{"formula": "amorphous InGaZnO4 (a-InGaZnO4)", "case": "Zn atom (bonded to 4 O; 3.50 Å from the defect) at an O vacancy (charge +2; the missing O was bonded to 3 In and 1 Zn; nearest metals In at 2.1 Å, Zn at 2.2 Å, In at 2.4 Å, In at 2.9 Å and Ga at 3.0 Å)", "xc": "LAK on r²SCAN geometries", "remark": "such values missed their lab check; a learned potential made the glass", "⁶⁷Zn quadrupolar coupling constant C_Q [MHz]": 12.4}